Computed values

When Au substituting for Rh in La2Rh3Ni in R-3m (1 in 12) is calculated with DFT-r2SCAN, the lattice constant a is 5.494 Å, the lattice constant c is 12.57 Å, the mean distance from the doped site to its 12 nearest neighbours is 2.962 Å and the change in volume per atom is 1.184 %.
We ran DFT-HSE06 on substitutional Re on the Pt site in orthorhombic PtSi in Pnma (substitution level 1/16) and found that its substitution energy is 0.65 eV.